{"compound": "m-HfO2", "system": "Cu–Sc defect pair (Cu_i–Sc_Hf), in its lowest form at each charge", "method": "r2SCAN", "remark": "not checked against measurements", "charge-state transition level (+2/+1) referenced to the VBM [eV]": 0.57, "∂(ε(+2/+1) − E_VBM)/∂P [meV/GPa]": -1, "d(EC − ET)/dp, +2/+1 level [meV/GPa]": 7}
{"compound": "Al1 N1", "system": "Ge–Be defect pair (Ge_Al–Be_Al), in its lowest form at each charge", "method": "DD-r²SCAN", "remark": "its two charges lie on unlike sites or axes; not checked against measurements", "charge-state transition level (+1/0) referenced to the VBM [eV]": 0.98, "∂(ε(+1/0) − E_VBM)/∂P [meV/GPa]": -16, "d(EC − ET)/dp, +1/0 level [meV/GPa]": 60}